Computed values

* NbC [Fm-3m], on the lattice of VC: PBE bulk modulus K 704 GPa; vs expt.: unstrained NbC (NaCl type, Fm-3m): bulk modulus = 311 GPa
* Ru$_{2}$PtNiAl$_{4}$ [R-3m]: PET-OMat-S (machine-learned potential) bulk modulus K 186 GPa